Simulation summary

r²SCAN gives tetragonal Al4 Co1 Sc2 Si2 (I4/mmm, no. 139) a free-carrier plasma frequency of 3.02 eV, an rms Fermi velocity ⟨v_F²⟩^(1/2) of 4.96 ×10⁵ m/s, an electrical resistivity times electron MFP of 27.6 ×10⁻¹⁶ Ω m², a minimum plasma energy ħω_p of 2.00 eV, a Drude plasma energy (maximum over directions) of 3.42 eV and a ρλ along the most favorable axis of 21.5 ×10⁻¹⁶ Ω m². r²SCAN predicts that tetragonal ordered Hf₀.₅Ti₀.₅Zn₃ (P4/mmm, no. 123) has a free-carrier plasma frequency of 3.41 eV, an rms Fermi velocity ⟨v_F²⟩^(1/2) of 3.36 ×10⁵ m/s, an electrical resistivity times electron MFP of 15.9 ×10⁻¹⁶ Ω m², a minimum plasma energy ħω_p of 3.09 eV, a Drude plasma energy (maximum over directions) of 3.56 eV and a ρλ along the most favorable axis of 14.8 ×10⁻¹⁶ Ω m². r2SCAN+rVV10 predicts that hexagonal Ac2 I1 Rh2 (P-6m2, no. 187) has a free-carrier plasma frequency of 2.03 eV, an rms Fermi velocity ⟨v_F²⟩^(1/2) of 2.76 ×10⁵ m/s, an electrical resistivity times electron MFP of 36.4 ×10⁻¹⁶ Ω m², a minimum plasma energy ħω_p of 0.56 eV, a Drude plasma energy (maximum over directions) of 2.46 eV and a ρλ along the most favorable axis of 25.1 ×10⁻¹⁶ Ω m². r²SCAN predicts that monoclinic Ir2 Ni3 Rh2 (C2/m, no. 12) has a free-carrier plasma frequency of 4.29 eV, an rms Fermi velocity ⟨v_F²⟩^(1/2) of 2.86 ×10⁵ m/s, an electrical resistivity times electron MFP of 8.76 ×10⁻¹⁶ Ω m², a minimum plasma energy ħω_p of 3.80 eV, a Drude plasma energy (maximum over directions) of 4.54 eV and a ρλ along the most favorable axis of 7.88 ×10⁻¹⁶ Ω m². r2SCAN+rVV10 predicts that hexagonal Bi4 Ga1 In6 (P-6m2, no. 187) has a free-carrier plasma frequency of 4.37 eV, an rms Fermi velocity ⟨v_F²⟩^(1/2) of 6.98 ×10⁵ m/s, an electrical resistivity times electron MFP of 20.1 ×10⁻¹⁶ Ω m², a minimum plasma energy ħω_p of 3.71 eV, a Drude plasma energy (maximum over directions) of 5.45 eV and a ρλ along the most favorable axis of 13.1 ×10⁻¹⁶ Ω m². r2SCAN+rVV10 gives orthorhombic Ba1 Ca1 Cu1 Sb2 (Cmc2₁, no. 36) a free-carrier plasma frequency of 2.40 eV, an rms Fermi velocity ⟨v_F²⟩^(1/2) of 3.53 ×10⁵ m/s, an electrical resistivity times electron MFP of 31.7 ×10⁻¹⁶ Ω m², a minimum plasma energy ħω_p of 1.59 eV, a Drude plasma energy (maximum over directions) of 2.91 eV and a ρλ along the most favorable axis of 23.0 ×10⁻¹⁶ Ω m². r²SCAN predicts that monoclinic Au6 Y2 Zr1 (C2/m, no. 12) has a free-carrier plasma frequency of 3.14 eV, an rms Fermi velocity ⟨v_F²⟩^(1/2) of 4.54 ×10⁵ m/s, an electrical resistivity times electron MFP of 24.8 ×10⁻¹⁶ Ω m², a minimum plasma energy ħω_p of 2.66 eV, a Drude plasma energy (maximum over directions) of 3.83 eV and a ρλ along the most favorable axis of 17.8 ×10⁻¹⁶ Ω m². r²SCAN gives monoclinic Pt2 Si2 U1 (C2/m, no. 12) a free-carrier plasma frequency of 2.57 eV, an rms Fermi velocity ⟨v_F²⟩^(1/2) of 3.03 ×10⁵ m/s, an electrical resistivity times electron MFP of 25.0 ×10⁻¹⁶ Ω m², a minimum plasma energy ħω_p of 1.96 eV, a Drude plasma energy (maximum over directions) of 3.16 eV and a ρλ along the most favorable axis of 17.4 ×10⁻¹⁶ Ω m². r²SCAN gives tetragonal B2 Ir5 Sc2 V1 (P4/mbm, no. 127) a free-carrier plasma frequency of 2.39 eV, an rms Fermi velocity ⟨v_F²⟩^(1/2) of 3.62 ×10⁵ m/s, an electrical resistivity times electron MFP of 34.9 ×10⁻¹⁶ Ω m², a minimum plasma energy ħω_p of 0.63 eV, a Drude plasma energy (maximum over directions) of 4.04 eV and a ρλ along the most favorable axis of 12.5 ×10⁻¹⁶ Ω m². r²SCAN gives NdCdGa (P-62m) a free-carrier plasma frequency of 1.42 eV, an rms Fermi velocity ⟨v_F²⟩^(1/2) of 3.78 ×10⁵ m/s, an electrical resistivity times electron MFP of 98.4 ×10⁻¹⁶ Ω m², a minimum plasma energy ħω_p of 1.01 eV, a Drude plasma energy (maximum over directions) of 2.00 eV and a ρλ along the most favorable axis of 52.8 ×10⁻¹⁶ Ω m². r²SCAN predicts that orthorhombic Cd3 Ho1 (Cmcm, no. 63) has a free-carrier plasma frequency of 4.75 eV, an rms Fermi velocity ⟨v_F²⟩^(1/2) of 6.82 ×10⁵ m/s, an electrical resistivity times electron MFP of 15.8 ×10⁻¹⁶ Ω m², a minimum plasma energy ħω_p of 4.00 eV, a Drude plasma energy (maximum over directions) of 5.46 eV and a ρλ along the most favorable axis of 11.7 ×10⁻¹⁶ Ω m². r²SCAN gives rhombohedral Al3 Pd3 Pt1 Si1 (R3, no. 146) a free-carrier plasma frequency of 4.40 eV, an rms Fermi velocity ⟨v_F²⟩^(1/2) of 7.08 ×10⁵ m/s, an electrical resistivity times electron MFP of 19.0 ×10⁻¹⁶ Ω m², a minimum plasma energy ħω_p of 4.26 eV, a Drude plasma energy (maximum over directions) of 4.66 eV and a ρλ along the most favorable axis of 16.8 ×10⁻¹⁶ Ω m². r²SCAN gives La2Au3Zn (Fmmm) a free-carrier plasma frequency of 4.30 eV, an rms Fermi velocity ⟨v_F²⟩^(1/2) of 5.03 ×10⁵ m/s, an electrical resistivity times electron MFP of 14.8 ×10⁻¹⁶ Ω m², a minimum plasma energy ħω_p of 3.93 eV, a Drude plasma energy (maximum over directions) of 4.62 eV and a ρλ along the most favorable axis of 13.3 ×10⁻¹⁶ Ω m². r²SCAN predicts that tetragonal Pd1 Pt2 Y2 (P4/mbm, no. 127) has a free-carrier plasma frequency of 4.07 eV, an rms Fermi velocity ⟨v_F²⟩^(1/2) of 5.63 ×10⁵ m/s, an electrical resistivity times electron MFP of 18.3 ×10⁻¹⁶ Ω m², a minimum plasma energy ħω_p of 4.05 eV, a Drude plasma energy (maximum over directions) of 4.12 eV and a ρλ along the most favorable axis of 17.1 ×10⁻¹⁶ Ω m². r2SCAN+U predicts that trigonal Ac3 Fe2 Li1 O9 (P-3m1, no. 164) has a free-carrier plasma frequency of 1.18 eV, an rms Fermi velocity ⟨v_F²⟩^(1/2) of 2.95 ×10⁵ m/s, an electrical resistivity times electron MFP of 107 ×10⁻¹⁶ Ω m², a minimum plasma energy ħω_p of 0.92 eV, a Drude plasma energy (maximum over directions) of 1.30 eV and a ρλ along the most favorable axis of 89.7 ×10⁻¹⁶ Ω m². r²SCAN predicts that Ti4Sn2CN (P-3m1) has a free-carrier plasma frequency of 4.27 eV, an rms Fermi velocity ⟨v_F²⟩^(1/2) of 4.25 ×10⁵ m/s, an electrical resistivity times electron MFP of 13.2 ×10⁻¹⁶ Ω m², a minimum plasma energy ħω_p of 2.19 eV, a Drude plasma energy (maximum over directions) of 4.99 eV and a ρλ along the most favorable axis of 9.72 ×10⁻¹⁶ Ω m². r²SCAN gives tetragonal Er1 Ni2 P2 (I4/mmm, no. 139) a free-carrier plasma frequency of 4.22 eV, an rms Fermi velocity ⟨v_F²⟩^(1/2) of 5.64 ×10⁵ m/s, an electrical resistivity times electron MFP of 16.1 ×10⁻¹⁶ Ω m², a minimum plasma energy ħω_p of 4.03 eV, a Drude plasma energy (maximum over directions) of 4.57 eV and a ρλ along the most favorable axis of 13.5 ×10⁻¹⁶ Ω m². r²SCAN predicts that rhombohedral diytterbium trisulfide (R-3c, no. 167) has a free-carrier plasma frequency of 0.67 eV, an rms Fermi velocity ⟨v_F²⟩^(1/2) of 1.14 ×10⁵ m/s, an electrical resistivity times electron MFP of 192 ×10⁻¹⁶ Ω m², a minimum plasma energy ħω_p of 0.47 eV, a Drude plasma energy (maximum over directions) of 0.74 eV and a ρλ along the most favorable axis of 166 ×10⁻¹⁶ Ω m². r²SCAN predicts that triclinic Al2 Au7 Cu3 (P-1, no. 2) has a free-carrier plasma frequency of 5.77 eV, an rms Fermi velocity ⟨v_F²⟩^(1/2) of 9.02 ×10⁵ m/s, an electrical resistivity times electron MFP of 13.9 ×10⁻¹⁶ Ω m², a minimum plasma energy ħω_p of 4.64 eV, a Drude plasma energy (maximum over directions) of 6.31 eV and a ρλ along the most favorable axis of 11.6 ×10⁻¹⁶ Ω m². r²SCAN gives rhombohedral Au4 Ir3 La8 Pt1 (R-3m, no. 166) a free-carrier plasma frequency of 3.37 eV, an rms Fermi velocity ⟨v_F²⟩^(1/2) of 4.68 ×10⁵ m/s, an electrical resistivity times electron MFP of 22.4 ×10⁻¹⁶ Ω m², a minimum plasma energy ħω_p of 3.20 eV, a Drude plasma energy (maximum over directions) of 3.70 eV and a ρλ along the most favorable axis of 19.4 ×10⁻¹⁶ Ω m². r²SCAN predicts that monoclinic Ga1 Pt6 Y2 (C2/m, no. 12) has a free-carrier plasma frequency of 3.79 eV, an rms Fermi velocity ⟨v_F²⟩^(1/2) of 4.58 ×10⁵ m/s, an electrical resistivity times electron MFP of 17.0 ×10⁻¹⁶ Ω m², a minimum plasma energy ħω_p of 3.54 eV, a Drude plasma energy (maximum over directions) of 4.09 eV and a ρλ along the most favorable axis of 14.9 ×10⁻¹⁶ Ω m². r²SCAN predicts that tetragonal Al8 Cu1 Y2 (P4/mmm, no. 123) has a free-carrier plasma frequency of 4.87 eV, an rms Fermi velocity ⟨v_F²⟩^(1/2) of 6.99 ×10⁵ m/s, an electrical resistivity times electron MFP of 16.4 ×10⁻¹⁶ Ω m², a minimum plasma energy ħω_p of 3.57 eV, a Drude plasma energy (maximum over directions) of 5.41 eV and a ρλ along the most favorable axis of 13.8 ×10⁻¹⁶ Ω m². r²SCAN predicts that orthorhombic Co6 Ti5 V1 (Immm, no. 71) has a free-carrier plasma frequency of 3.47 eV, an rms Fermi velocity ⟨v_F²⟩^(1/2) of 3.45 ×10⁵ m/s, an electrical resistivity times electron MFP of 15.3 ×10⁻¹⁶ Ω m², a minimum plasma energy ħω_p of 3.38 eV, a Drude plasma energy (maximum over directions) of 3.53 eV and a ρλ along the most favorable axis of 14.5 ×10⁻¹⁶ Ω m². r²SCAN gives trigonal Au1 Ca2 In2 Pd3 (P3m1, no. 156) a free-carrier plasma frequency of 5.53 eV, an rms Fermi velocity ⟨v_F²⟩^(1/2) of 7.35 ×10⁵ m/s, an electrical resistivity times electron MFP of 12.8 ×10⁻¹⁶ Ω m², a minimum plasma energy ħω_p of 4.26 eV, a Drude plasma energy (maximum over directions) of 6.07 eV and a ρλ along the most favorable axis of 10.8 ×10⁻¹⁶ Ω m². r²SCAN gives tetragonal Hf1 Mn1 Ru1 Zr1 (P4mm, no. 99) a free-carrier plasma frequency of 4.65 eV, an rms Fermi velocity ⟨v_F²⟩^(1/2) of 4.44 ×10⁵ m/s, an electrical resistivity times electron MFP of 10.9 ×10⁻¹⁶ Ω m², a minimum plasma energy ħω_p of 4.59 eV, a Drude plasma energy (maximum over directions) of 4.78 eV and a ρλ along the most favorable axis of 10.3 ×10⁻¹⁶ Ω m². r²SCAN predicts that monoclinic Ag1 Ga1 Ir1 La2 (P2₁/m, no. 11) has a free-carrier plasma frequency of 2.85 eV, an rms Fermi velocity ⟨v_F²⟩^(1/2) of 3.31 ×10⁵ m/s, an electrical resistivity times electron MFP of 21.8 ×10⁻¹⁶ Ω m², a minimum plasma energy ħω_p of 2.43 eV, a Drude plasma energy (maximum over directions) of 3.21 eV and a ρλ along the most favorable axis of 17.4 ×10⁻¹⁶ Ω m². r²SCAN predicts that tetragonal Al1 Pd1 Ru1 Ti1 (P4mm, no. 99) has a free-carrier plasma frequency of 3.46 eV, an rms Fermi velocity ⟨v_F²⟩^(1/2) of 3.78 ×10⁵ m/s, an electrical resistivity times electron MFP of 17.3 ×10⁻¹⁶ Ω m², a minimum plasma energy ħω_p of 1.46 eV, a Drude plasma energy (maximum over directions) of 4.11 eV and a ρλ along the most favorable axis of 12.3 ×10⁻¹⁶ Ω m². r²SCAN predicts that WMo (Cmme) has a free-carrier plasma frequency of 7.65 eV, an rms Fermi velocity ⟨v_F²⟩^(1/2) of 8.78 ×10⁵ m/s, an electrical resistivity times electron MFP of 7.81 ×10⁻¹⁶ Ω m², a minimum plasma energy ħω_p of 7.31 eV, a Drude plasma energy (maximum over directions) of 7.95 eV and a ρλ along the most favorable axis of 7.04 ×10⁻¹⁶ Ω m². r²SCAN predicts that tetragonal Au4 Ca1 La1 (I-4m2, no. 119) has a free-carrier plasma frequency of 3.55 eV, an rms Fermi velocity ⟨v_F²⟩^(1/2) of 5.19 ×10⁵ m/s, an electrical resistivity times electron MFP of 23.3 ×10⁻¹⁶ Ω m², a minimum plasma energy ħω_p of 3.34 eV, a Drude plasma energy (maximum over directions) of 3.93 eV and a ρλ along the most favorable axis of 19.9 ×10⁻¹⁶ Ω m². r²SCAN predicts that monoclinic As1 Ge1 S2 Y4 (P2/m, no. 10) has a free-carrier plasma frequency of 3.87 eV, an rms Fermi velocity ⟨v_F²⟩^(1/2) of 7.86 ×10⁵ m/s, an electrical resistivity times electron MFP of 25.9 ×10⁻¹⁶ Ω m², a minimum plasma energy ħω_p of 3.86 eV, a Drude plasma energy (maximum over directions) of 3.88 eV and a ρλ along the most favorable axis of 25.5 ×10⁻¹⁶ Ω m². r²SCAN gives tetragonal Ag1 In3 Ti4 (I4/mmm, no. 139) a free-carrier plasma frequency of 2.61 eV, an rms Fermi velocity ⟨v_F²⟩^(1/2) of 3.78 ×10⁵ m/s, an electrical resistivity times electron MFP of 28.9 ×10⁻¹⁶ Ω m², a minimum plasma energy ħω_p of 1.24 eV, a Drude plasma energy (maximum over directions) of 3.07 eV and a ρλ along the most favorable axis of 21.3 ×10⁻¹⁶ Ω m². r²SCAN predicts that hexagonal Rh2 S6 Ta9 (P-62m, no. 189) has a free-carrier plasma frequency of 1.94 eV, an rms Fermi velocity ⟨v_F²⟩^(1/2) of 2.61 ×10⁵ m/s, an electrical resistivity times electron MFP of 39.1 ×10⁻¹⁶ Ω m², a minimum plasma energy ħω_p of 1.09 eV, a Drude plasma energy (maximum over directions) of 2.98 eV and a ρλ along the most favorable axis of 18.6 ×10⁻¹⁶ Ω m².